Calculated properties

compound & theory & remark & result \\
\hline
the reaction CH3CH(CH3)CH3* → CH3C(CH3)CH3* + H* on Ru(10-15) & optB88-vdW//rev-vdW-DF2 & the same calculation in rev-vdW-DF2 missed its lab check & forward barrier Ea,fwd, referenced to the adsorbed reactant 0.51 eV; transition-state energy relative to the gas-phase reactant -0.25 eV \\
F-transfer step from adsorbed BHF to the Mo(111) surface, BHF* → BH* + F* & optB88-vdW//rev-vdW-DF2 & the same calculation in rev-vdW-DF2 missed its lab check & forward barrier Ea,fwd, referenced to the adsorbed reactant 0.35 eV \\